crystal & case & theory & on-site force constant along the stiffest axis (all other atoms fixed) [eV/Å²] & self-force constant along the middle principal axis with the rest of the lattice frozen [eV/Å²] & smallest eigenvalue of the on-site force-constant matrix with all other atoms held fixed [eV/Å²] \\
\hline
bixbyite yttrium oxide & complex formed by Si substituting for Y and N substituting for O, charge 0, C1 symmetry, atom: the defect's N, with 1 Si, 3 Y and 4 O as neighbours & DFT-r2SCAN & 24.6 & 8.32 & 7.99 \\
ferroelectric orthorhombic hafnium oxide & complex formed by N substituting for O and Mg substituting for Hf, charge +3, at a 3-fold site of O, C1 symmetry, atom: the defect's N, with 2 O, 1 Hf and 1 Mg as neighbours & DFT-r2SCAN & 55.3 & 50.8 & 9.87 \\